Within DFT-r2SCAN, MgMo2Pt (F-43m) is found to have an α_sol (flat surface) of 38 %, a plasmonic quality factor −ε_1/ε_2 at 633 nm of 0.00, a reflectance at 633 nm of 55 % and a T_vis (daylight, 10 nm thick film) of 15 %.
NbAsS (Immm) was studied in DFT-r2SCAN, where its α_sol (flat surface) equals 54 %, its T_vis (daylight, 200 nm thick film) equals 0.0 %, its reflectance at 633 nm equals 47 %, its plasmonic quality factor −ε_1/ε_2 at 633 nm equals 0.00 and its reflectance difference between polarizations at 633 nm equals 13 points.
Within DFT-r2SCAN, PdSb2 (Pnnm) is found to have an α_sol (flat surface) of 40 %, a plasmonic quality factor −ε_1/ε_2 at 555 nm of 0.00, a reflectance at 555 nm of 60 %, a T_vis (daylight, 10 nm thick film) of 13 % and a reflectance difference between polarizations at 555 nm of 1 points.
Within r²SCAN+rVV10, Mg5CdAs (P4/mmm) is found to have an α_sol (flat surface) of 34 % and a plasmonic quality factor −ε_1/ε_2 at 800 nm of 0.33.
Within DFT-r2SCAN, Ca2Pd2Ga (C2/c) is found to have an α_sol (flat surface) of 37 %, a plasmonic quality factor −ε_1/ε_2 at 633 nm of 0.49, a reflectance at 633 nm of 63 % and a T_vis (daylight, 10 nm thick film) of 35 %.
Zr2NiP2 (P6_3/mmc) was studied in DFT-r2SCAN, where its α_sol (flat surface) equals 46 %, its plasmonic quality factor −ε_1/ε_2 at 633 nm equals 0.00, its reflectance at 633 nm equals 52 %, its reflectance difference between polarizations at 633 nm equals 11 points and its ratio of the second-largest to the largest principal plasma energy equals 1.
Zr8P7 (Fm-3m) was studied in DFT-r2SCAN, where its α_sol (flat surface) equals 43 %, its plasmonic quality factor −ε_1/ε_2 at 633 nm equals 0.37, its reflectance at 633 nm equals 56 %, its reflectance difference between polarizations at 633 nm equals 0 points and its ratio of the second-largest to the largest principal plasma energy equals 1.
Within r²SCAN+rVV10, ScCuAsP (P4/nmm) is found to have an α_sol (flat surface) of 42 %, a plasmonic quality factor −ε_1/ε_2 at 1550 nm of 0.76, a reflectance at 1550 nm of 70 % and a reflectance difference between polarizations at 1550 nm of 38 points.